DFT results

We ran HSE06 on In on Si's site next to interstitial C in diamond cubic Si [Fd-3m] (charge 0, spin 1/2, about Cs symmetry, nucleus: Si with 4 Si at 2.33 to 2.36 Å, 3.41 Å from the atom with the most spin, mean of 2 alike) (remark: sensitive to the k-mesh) and found that its site spin magnetisation (Voronoi-cell integration) is 0.038 electrons, its s-projected spin magnetization within the atom's PAW sphere is 0.003 electrons, its site-projected net spin of p character (PAW sphere) is 0.016 electrons and its d-projected spin magnetization within the atom's PAW sphere is 0.001 electrons.
When the B–H complex (B_Si–H_i) in 4H-SiC (4H polytype, charge -1, spin 1/2, on the hexagonal site of Si, about C3v symmetry, nucleus: Si with 4 C at 1.88 to 1.89 Å, 4.77 Å from the atom with the most spin, mean of 3 alike) is calculated with HSE06, the site spin magnetisation (Voronoi-cell integration) is 0.002 electrons, the s-projected spin magnetization within the atom's PAW sphere is 0.001 electrons and the d-projected spin magnetization within the atom's PAW sphere is 0.001 electrons.